Calculated properties

formula; symmetry; theory; average volume per atom [Å³ per atom]
HfCo2Si2; I4/mmm; revPBE; 13.7